Simulation summary

- Pca2_1 ZrO2 (100) slab in vacuum (6 cation layers), P ∥ c, 2 HF(ads) per face, 26 Å² cell: r2SCAN+rVV10 (remark: not checked against measurements; sensitive to the arrangement of H; the k-mesh can miss a band edge) E_vac − E_CBM(bulk) averaged over both faces 3.23 eV
- Pca2_1 HfO2 (101) slab in vacuum (8 cation layers), polar axis along c, 3 O per surface replaced by 2 F each, per 36 Å² cell: r2SCAN+rVV10 (remark: not checked against measurements; it may have no barrier to the lower form; only metastable; the k-mesh can miss a band edge) bulk-referenced electron affinity (positive polarization face) 3.97 eV, Eea relative to the bulk conduction-band edge (negatively polarised face) 5.56 eV
- a free-standing (111) film of 3 cation layers cut from polar orthorhombic (Pca21) Hf0.5Zr0.5O2, polar axis c, Hf and Zr in alternate planes, with 4 H2O taken up on each face and 1 × (H⁺ taken off on the positive face and H⁺ added on the negative face) per 45 Å² cell: HSE06 on r2SCAN+rVV10 geometries (remark: not checked against measurements; some molecules are loosely bound and turn easily; sensitive to the arrangement of H; the k-mesh can miss a band edge) bulk-referenced electron affinity (positive polarization face) 1.31 eV, Eea relative to the bulk conduction-band edge (negatively polarised face) 0.40 eV
- free-standing (100)-oriented anatase TiO2 film (I41/amd, 8 cation layers thick), (2×1) surface cell, 4 × (O → NH) substitution per face per 72 Å²: one-shot HSE06 on r2SCAN+rVV10 orbitals and geometries (remark: not checked against measurements; sensitive to the arrangement of H; one-shot gaps come out too wide in this compound; the k-mesh can miss a band edge) E_vac − E_CBM(bulk) averaged over both faces 3.29 eV
- free-standing (110) film of 10 cation layers cut from zinc blende (F-43m) AlN, pristine surface, indexed using lattice parameters 4.4, 4.4 and 4.4 Å: r2SCAN+rVV10 (remark: not checked against measurements; the k-mesh can miss a band edge) E_vac − E_CBM(bulk) averaged over both faces 2.54 eV